DFT results

Crystal; Symmetry; Case; Functional; Remark; Result
polar orthorhombic (Pca21) HfO₂ with Sn on 6.25% of the cation sites; -; single-domain (001) epitaxial film at -2% in-plane biaxial strain, single Hf₃₀Sn₂O₆₄ SQS, 1 ∥ long axis, 3 ∥ polarization defined relative to the fluorite phase; LDA; not checked against measurements; "second-order elastic constant C11 483 GPa; second-order elastic constant C22 424 GPa; second-order elastic constant C33 436 GPa; second-order elastic constant C23 161 GPa; second-order elastic constant C13 155 GPa; second-order elastic constant C12 216 GPa"
amorphous gallium-zinc oxide (2:1 Ga:Zn); -; "Ga atom (bonded to 5 O; to 4 O without the defect; 3.04 Å from the defect) at interstitial H (charge -1; as a hydroxyl; nearest metals Ga at 2.5 Å, Ga at 2.5 Å, Zn at 2.9 Å, Ga at 3.0 Å and Ga at 3.2 Å)"; r2SCAN; "such values missed their lab check; a learned potential made the glass; metals trap two of the electrons, and in HSE06 such forms are almost never as stable as charge +1; includes a lasting rearrangement of the glass; the sign means little, as η is near 1"; "C_Q(⁷¹Ga) -24.2 MHz; η (EFG) 0.95"
organosilicate glass (SiCOH) with 25% of the bridging O atoms replaced by CH₂ (Si₃₂C₁₆O₄₈H₃₂ supercell); -; one NH3 molecule; transition-state theory on r2SCAN+rVV10; "not checked against measurements; the glass is a bond-switching model; uncertain by an order of magnitude or more; a real film may be far more permeable; in some cells a lower path may be missing, or the top is approximate, as no saddle converged, or what the saddle joins is unconfirmed"; "base-10 logarithm of the dilute-gas permeability P in mol/(m s Pa) at 200 °C, median across 5 cells -18.7; base-10 logarithm of the dilute-gas permeability P in mol/(m s Pa) at 400 °C, median across 5 cells -17.4"
ZnO (P63mc) at a doping level of 1.2×10²¹ cm⁻³ (2.78% substitution of Zn by Mo); -; periodically repeated neutral impurity with 3m point symmetry, at the pure host's r2SCAN lattice constants, SOC not included; r2SCAN; "not checked against measurements; one dopant per cell can't show mixed charge states"; free electrons per dopant 2
otherwise Cl-saturated Si(001)(2×1); -; reaction H* + H* → H2(g) (recombinative desorption) at the two atoms of one dimer (Si-H and Si-H), 2.36 nm² simulation cell; rev-vdW-DF2//r2SCAN+rVV10; r2SCAN+rVV10 missed its lab check on barriers; "forward activation energy 2.50 eV; reverse barrier from the adsorbed products 0.58 eV"
an isolated pair of neutral F and Os atoms; -; lowest electronic state found, head-on collision, by centre-of-mass energy; scalar-relativistic LDA; not checked against measurements; "distance of closest approach r0 at E = 300 eV 0.696 angstrom; distance of closest approach r0 at E = 1000 eV 0.4994 angstrom; distance of closest approach r0 at E = 3000 eV 0.3411 angstrom"
4H-silicon carbide; -; Cl atom occupying a C lattice site, C(h) site, total magnetization 1 μ_B (q = +2) and 0 μ_B (q = +1); HSE06; "the spin is unsure; other motions may carry the capture; such barriers missed their lab check, and real ones can be far lower"; Marcus barrier height for electron trapping at the defect with charge +2 0.21 eV
wurtzite GaN; P63mc; interstitial N next to interstitial N, charge +2, Cs symmetry, local vibrational mode: the 5th highest of 8 found about its light atoms, in a phonon gap; r2SCAN; the defect has a further local mode, which wasn't calculated; fractional contribution to the mode kinetic energy from a Ga neighbour 1.93 Å away from the N of the defect 0.03